{"formula": "HfZrGe₄Si₂O₁₆", "sg": "C2/m", "xc": "PBE", "hole mass (harmonic mean over directions) [m_e]": 1.710}
{"formula": "BN", "sg": "P-6m2", "xc": "GLLB-SC", "remark": "doubtful", "hole mass (harmonic mean over directions) [m_e]": 1.636}
{"formula": "CdHgGa2Al2Te8", "sg": "C2", "xc": "PBE", "hole mass (harmonic mean over directions) [m_e]": 0.239}
{"formula": "MgCd₃S₂Se₂", "sg": "Cm", "xc": "GLLB-SC", "hole mass (harmonic mean over directions) [m_e]": 0.385}